{"compound": "C dangling bond (backed by three Si, a C adatom over a second-layer C) with added OH near the interface of SiO2 on the polar faces of 4H-SiC", "system": "d = 0.4 Å into a-SiO₂ from interface 1, 4H-SiC(0001) Si face / a-SiO₂", "method": "hybrid DFT (HSE06)", "remark": "one site in one model; the site was built around H, so may be tight; a lower structure may be missing; the defect moves or rebonds away from this site; its depth differs with its charge; not checked against measurements", "E_bind (>0 = bound) relative to free OH•, charge +1 before and after [eV]": 2.31, "binding energy (positive if bound) relative to a free OH radical (Fermi level at the VBM of 4H-SiC) [eV]": 3.25}
{"compound": "unsupported (211) nanosheet comprising 5 cationic layers of antipolar Pbca-Hf₀.₅Zr₀.₅O₂", "system": "indexing cell 10.0 × 5.2 × 5.1 Å, alternate-plane Hf/Zr order, substitution per face: 4 × (2 F for one O) per 90 Å²", "method": "r2SCAN+rVV10", "remark": "the same calculation in HSE06 missed its lab check; the k-mesh can miss a band edge", "ionisation energy from the bulk band edge (face with the higher vacuum level) [eV]": 8.34, "depth of the bulk valence band maximum below the lower of the two surface vacuum levels [eV]": 8.27}